DFT results

Crystal; Case; Functional; Remark; Result
(101)-oriented α-cristobalite SiO2 with 4.9 × 10¹⁴ surface Si-CH3 groups/cm²; F atom (bonded to Si of the surface) of reacted ClF3 (split into ClF (with no bond to the surface), CH3F (with CH3 from the slab, with no bond to the surface) and F (on Si)), adsorbed at an areal density of 0.61/nm²; r2SCAN on r2SCAN+rVV10 geometries; other products may be lower; "Bader effective charge of fluorine in the ground state -0.84 e; Bader charge on core-ionised F, counting the hole's positive charge -0.03 e; extra electrons in the adsorbate's Bader volumes with the core hole relative to the ground state (overestimate of charge transfer) 0.14"
Si(100)-(2×1):H with H–Si–Si–H dimers; "F atom (in F4S, which has no bond to the surface; bonded to S; F-S 1.68 Å; one of 2 alike) of reacted SF6 (split into F4S (with no bond to the surface) and 2 × F (on Si)), adsorbed at an areal density of 0.85/nm²"; r2SCAN on r2SCAN+rVV10 geometries; "other products may be lower; less sure, as electrons probably drifted into a level that the hole pulls down"; "Bader charge on core-ionised F, counting the hole's positive charge 0.03 e; extra electrons in the adsorbate's Bader volumes with the core hole relative to the ground state (overestimate of charge transfer) 0.11"